| Compound | Case | Method | Remark | Result |
|---|---|---|---|---|
| hydroxylated (101) surface of α-cristobalite SiO$_{2}$, 4.9 OH nm⁻², all single silanols | reaction O-Hf(OMe)3* → O-HfH(OMe)2* + H2C=O (β-hydride elimination; following O-H* + Hf(OMe)4 → O-Hf(OMe)3* + MeOH; the grafted Hf is bonded to one O and one OH of the surface), surface cell area 1.63 nm² | r²SCAN+rVV10 | not checked against measurements; the saddle may be that of another motion | E$_{a}$ 2.47 eV; barrier for the back reaction of the adsorbed products 0.12 eV; overall activation energy, largest rise from any state to a later one, with desorption included 3.12 eV |
| otherwise H-covered 4H-SiC(0001) with bilayer steps | reaction SiF4(g) → SiF3* + F* (dissociative adsorption; SiF3 goes to the C atom and F to the Si atom) at an atom of a step's edge and a top atom bonded to it (bare C and bare Si), 2.62 nm² cell | HSE06-D3(BJ)//r²SCAN+rVV10 | r2SCAN+rVV10 missed its lab check on barriers | activation energy from the adsorbed state 0.07 eV; transition-state energy relative to the separated reactants -0.31 eV; barrier for the reverse reaction 2.40 eV; effective energy barrier (largest climb from any state to any later state on the path) 0.07 eV |
| Cl-covered Si(001)-2×1 | reaction Si2H6(g) + Cl* → SiH3* + SiH3Cl(g) (exchange with a surface group; the two bonds swap partners) at a surface Ge atom next to Ge, 2.36 nm² cell | r²SCAN+rVV10 | not checked against measurements | activation energy from the adsorbed state 2.08 eV; transition-state energy relative to the separated reactants 1.87 eV; barrier for the back reaction of the adsorbed products 2.45 eV |
| Si(100)-(2×1), with one H on each dimer atom | etch step F2(g) → 2 F (together on a further Si), with the surface's Si-Si and Si-H parted (the first reaction of F2 near the Si-Si dimer bond of (*Si)2(*SiH)SiF), 1.18 nm² cell | r²SCAN+rVV10 | this method missed its lab check on barriers; another bond may react more easily; the saddle may be that of another motion | activation energy from the adsorbed state 0.02 eV; transition-state energy relative to the separated reactants -0.12 eV; overall activation barrier (maximum energy increase from any state to a subsequent one) 0.02 eV |
| hydrogen-covered germanium (001) 2×1 surface | reaction H* + H* → H2(g) (recombinative desorption) with one atom from each of two neighbouring top atoms that aren't dimerised (GeH-H and GeH-H), surface cell area 2.56 nm² | r²SCAN+rVV10 | this method missed its lab check on barriers; a lower path may exist | E$_{a}$ 2.08 eV; barrier for the back reaction of the adsorbed products 2.11 eV |
| clean Si(001)-2×1, with one P atom just under the site | reaction SiH3CH3(g) → SiH2CH3* + H* (dissociative adsorption) at the two atoms of one dimer (bare Si and bare Si), 2.36 nm² cell | r²SCAN+rVV10 | this method missed its lab check on barriers | activation energy from the adsorbed state 0.26 eV; transition-state energy relative to the separated reactants -0.28 eV; barrier for the reverse reaction 2.12 eV; effective energy barrier (largest climb from any state to any later state on the path) 0.26 eV |
| β-Si3N4(0001) with 6.0 NH2 and 6.0 NH per nm² | etch step (*N)2(*NH)Ti(NH2) + HF(g) + H2O(g) → (*N)2(*NH)TiF + H2O(g) + NH3(g) (HF replacing NH2, with H2O as the proton's relay; Ti in place of the reacting Si atom), 1.50 nm² cell | r²SCAN+rVV10 | this method missed its lab check on barriers | activation energy from the adsorbed state 0.11 eV; transition-state energy relative to the separated reactants -1.27 eV; reverse barrier from an intermediate 0.93 eV; overall activation energy (maximum energy rise from any state to any later state, desorption included) 0.84 eV |
| otherwise hydrogen-covered InN(0001) surface | reaction Al(CH3)3(g) + NH2* → NH(Al(CH3)2)* + CH4(g) (exchange with a surface group; the two bonds swap partners) at a surface In atom, 0.75 ML H coverage, H on an adjacent In, 1.30 nm² surface cell | rev-vdW-DF2//r²SCAN+rVV10 | not checked against measurements; other bonds change too; the surface rearranged as it relaxed | E$_{a}$ from the start of the path 1.69 eV; transition-state energy relative to the separated reactants -0.04 eV; barrier for the back reaction of the adsorbed products 1.16 eV |